First-principles data

CH<sub>3</sub>O adsorbed on the Ir(111) surface with 1.9 preadsorbed acetylacetonate ligands per nm², 1.61 nm² cell, acac: acetylacetonate by optB88-vdW//rev-vdW-DF2 (remark: the same calculation in rev-vdW-DF2 missed its lab check on clean surfaces; the clean surface's cell may differ in width) => change in adsorption energy relative to the clean surface (positive = weaker binding) -0.21 eV
MoOCl<sub>4</sub> adsorbed on NH-precovered Mo(321) with 10.8 NH per nm², supercell area of 1.11 nm² by optB88-vdW//rev-vdW-DF2 (remark: the same calculation in rev-vdW-DF2 missed its lab check on clean surfaces; the layer rearranges into a higher form than its reference, and a lower one may exist; a pose with a barely broken bond is lower; an adsorbed state may be short-lived; it may split as it lands) => change in adsorption energy relative to the clean surface (positive = weaker binding) 2.95 eV
Si<sub>3</sub>H<sub>8</sub> adsorbed on the N(CH<sub>3</sub>)<sub>2</sub>-precovered Si-terminated NbSi<sub>2</sub>(10-12) surface (3.9 N(CH<sub>3</sub>)<sub>2</sub>/nm²), supercell area of 1.53 nm² by rev-vdW-DF2 (remark: this method missed its lab check on clean surfaces; an adsorbed state may be short-lived; it may split as it lands; it binds differently on the clean surface) => change in adsorption energy relative to the clean surface (positive = weaker binding) 1.09 eV
CH<sub>3</sub>O adsorbed on (111)-oriented rhodium after prior adsorption of 1.9 C₅H₅ groups per nm², supercell area of 1.57 nm² by RPBE//rev-vdW-DF2 (remark: the same calculation in rev-vdW-DF2 missed its lab check on clean surfaces; the clean surface's cell may differ in width) => change in adsorption energy relative to the clean surface (positive = weaker binding) 0.21 eV
RuCl2(CO)3 adsorbed on CO-precovered Ru(0001) with 7.9 CO per nm², simulation cell of 1.02 nm² in the surface plane by rev-vdW-DF2 (remark: this method missed its lab check on clean surfaces; an adsorbed state may be short-lived; it may split as it lands) => change in adsorption energy relative to the clean surface (positive = weaker binding) 2.16 eV
SiCl4 adsorbed on Si-terminated Mo3Si(110) precovered with 17.7 Mo per nm², 1.35 nm² cell by rev-vdW-DF2 (remark: this method missed its lab check on clean surfaces; an adsorbed state may be short-lived; it may split as it lands; it binds differently on the clean surface) => change in adsorption energy relative to the clean surface (positive = weaker binding) -0.33 eV
Co(CO)(NO)(ads) on (Al,Co)-terminated CoAl(110) with O preadsorbed at 11.0 nm⁻², supercell area of 0.91 nm² by optB88-vdW//rev-vdW-DF2 (remark: the same calculation in rev-vdW-DF2 missed its lab check on clean surfaces; the surface itself rearranges; a ligand is bound by another atom than usual) => change in adsorption energy relative to the clean surface (positive = weaker binding) 0.74 eV
SiH3Cl adsorbed on Si-terminated CoSi2(111) precovered with 1.3 iPr-amd per nm², 1.49 nm² cell, iPr-amd: N,N'-diisopropylacetamidinate by RPBE//rev-vdW-DF2 (remark: the same calculation in rev-vdW-DF2 missed its lab check on clean surfaces; the clean surface's cell may differ in width) => change in adsorption energy relative to the clean surface (positive = weaker binding) 0.29 eV